We ran r2SCAN+rVV10 on a loss peak (mostly the scissor of NH2 bonded to Si; the higher in wavenumber of 2 such) in the infrared difference spectrum (after less before, reacting groups only, field normal to the surface, 20 cm-1 line width) of the step N-H* + HfCl4 → N-HfCl3* + HCl on NH₂-functionalized (101) face of α-cristobalite SiO₂ (4.9 groups/nm²) (1.6 nm² cell) (remark: such values missed their lab check in r2SCAN+rVV10; one of several forms of this termination; the product may have lower forms) and found that its harm. freq. is 1601 cm⁻¹. We ran r2SCAN+rVV10 on a gain peak (mostly the symmetric Si-H stretch of SiH3 bonded to Si) in the infrared difference spectrum (after less before, reacting groups only, field normal to the surface, 20 cm-1 line width) of the step Si2H6(g) → SiH3* + SiH3* (at an adatom and the nearest rest atom (bare Si and bare Si)) on clean Si(111)-2×2 with adatoms (1.5 nm² cell) (remark: the product may have lower forms) and found that its harm. freq. is 2198 cm⁻¹.